| formula | space group | theory | remark | result |
|---|---|---|---|---|
| Pd2FeAu | P4/mmm | PET-OMat-S (machine-learned potential) | without LO-TO splitting | highest zone-center phonon 236 cm-1 |
| KCaSb | P4/nmm | HSE | - | onset of strong absorption (10 per μm) 2.585 eV; reflectance at 589 nm 22.92 %; refractive index at 589 nm 2.837; extinction coefficient at 589 nm 0.000; refractive index at 193 nm 0.892; extinction coefficient at 193 nm 1.532 |